{"formula": "Lu3SnC", "sg": "Pm-3m", "case": "r2SCAN structure", "xc": "PBEsol + Boltzmann transport with a constant mean free path", "remark": "not checked against measurements", "transverse orbital magnetoresistance Δρ/ρ (averaged over three axes, with field times mean free path at 100 T nm) [%]": 0.53, "transverse orbital magnetoresistance Δρ/ρ (averaged over three axes, with field times mean free path at 1000 T nm) [%]": 15, "longitudinal orbital magnetoresistance Δρ/ρ (averaged over three axes, with field times mean free path at 100 T nm) [%]": 0.10, "longitudinal orbital magnetoresistance Δρ/ρ (averaged over three axes, with field times mean free path at 1000 T nm) [%]": 1.9}
{"formula": "Ti4P3", "sg": "I-43d", "case": "r2SCAN structure", "xc": "r2SCAN + Boltzmann transport with a constant mean free path", "remark": "not checked against measurements", "transverse orbital magnetoresistance Δρ/ρ (averaged over three axes, with field times mean free path at 100 T nm) [%]": 1.8, "transverse orbital magnetoresistance Δρ/ρ (averaged over three axes, with field times mean free path at 1000 T nm) [%]": 37, "longitudinal orbital magnetoresistance Δρ/ρ (averaged over three axes, with field times mean free path at 100 T nm) [%]": 1.0, "longitudinal orbital magnetoresistance Δρ/ρ (averaged over three axes, with field times mean free path at 1000 T nm) [%]": 23}
{"formula": "MoRhP", "sg": "Pnma", "case": "r²SCAN geometry, b < a < c setting", "xc": "PBEsol + Boltzmann transport with a constant mean free path", "remark": "not checked against measurements", "transverse orbital magnetoresistance Δρ/ρ (averaged over three axes, with field times mean free path at 100 T nm) [%]": 2.0, "transverse orbital magnetoresistance Δρ/ρ (averaged over three axes, with field times mean free path at 1000 T nm) [%]": 62, "longitudinal orbital magnetoresistance Δρ/ρ (averaged over three axes, with field times mean free path at 100 T nm) [%]": 0.81, "longitudinal orbital magnetoresistance Δρ/ρ (averaged over three axes, with field times mean free path at 1000 T nm) [%]": 20}
{"formula": "LaIr3Ge2", "sg": "P6/mmm", "case": "r2SCAN structure", "xc": "r2SCAN + Boltzmann transport with a constant mean free path", "remark": "not checked against measurements", "transverse orbital magnetoresistance Δρ/ρ (averaged over three axes, with field times mean free path at 100 T nm) [%]": 2.0, "transverse orbital magnetoresistance Δρ/ρ (averaged over three axes, with field times mean free path at 1000 T nm) [%]": 32, "longitudinal orbital magnetoresistance Δρ/ρ (averaged over three axes, with field times mean free path at 100 T nm) [%]": 0.62, "longitudinal orbital magnetoresistance Δρ/ρ (averaged over three axes, with field times mean free path at 1000 T nm) [%]": 11}
{"formula": "LuPtGa", "sg": "Pnma", "case": "r²SCAN geometry, b < a < c setting", "xc": "PBEsol + Boltzmann transport with a constant mean free path", "remark": "not checked against measurements", "transverse orbital magnetoresistance Δρ/ρ (averaged over three axes, with field times mean free path at 100 T nm) [%]": 2.4, "transverse orbital magnetoresistance Δρ/ρ (averaged over three axes, with field times mean free path at 1000 T nm) [%]": 51, "longitudinal orbital magnetoresistance Δρ/ρ (averaged over three axes, with field times mean free path at 100 T nm) [%]": 1.1, "longitudinal orbital magnetoresistance Δρ/ρ (averaged over three axes, with field times mean free path at 1000 T nm) [%]": 18}
{"formula": "MgRh6P4", "sg": "P-6m2", "case": "r2SCAN-optimized geometry", "xc": "r2SCAN with spin–orbit coupling + Boltzmann transport with a constant mean free path", "remark": "not checked against measurements", "transverse orbital magnetoresistance Δρ/ρ (averaged over three axes, with field times mean free path at 100 T nm) [%]": 3.0, "transverse orbital magnetoresistance Δρ/ρ (averaged over three axes, with field times mean free path at 1000 T nm) [%]": 78, "longitudinal orbital magnetoresistance Δρ/ρ (averaged over three axes, with field times mean free path at 100 T nm) [%]": 1.8, "longitudinal orbital magnetoresistance Δρ/ρ (averaged over three axes, with field times mean free path at 1000 T nm) [%]": 25}
{"formula": "L21 MgNi2Sn", "case": "r2SCAN-optimized geometry", "xc": "PBEsol + Boltzmann transport with a constant mean free path", "remark": "not checked against measurements", "transverse orbital magnetoresistance Δρ/ρ (averaged over three axes, with field times mean free path at 100 T nm) [%]": 0.78, "transverse orbital magnetoresistance Δρ/ρ (averaged over three axes, with field times mean free path at 1000 T nm) [%]": 19, "longitudinal orbital magnetoresistance Δρ/ρ (averaged over three axes, with field times mean free path at 100 T nm) [%]": 0.16, "longitudinal orbital magnetoresistance Δρ/ρ (averaged over three axes, with field times mean free path at 1000 T nm) [%]": 6.3}
{"formula": "YNiB4", "sg": "I4/mmm", "case": "r2SCAN structure", "xc": "HSE06 + Boltzmann transport with a constant mean free path", "remark": "not checked against measurements", "transverse orbital magnetoresistance Δρ/ρ (averaged over three axes, with field times mean free path at 100 T nm) [%]": 2.6, "transverse orbital magnetoresistance Δρ/ρ (averaged over three axes, with field times mean free path at 1000 T nm) [%]": 50, "longitudinal orbital magnetoresistance Δρ/ρ (averaged over three axes, with field times mean free path at 100 T nm) [%]": 1.1, "longitudinal orbital magnetoresistance Δρ/ρ (averaged over three axes, with field times mean free path at 1000 T nm) [%]": 22}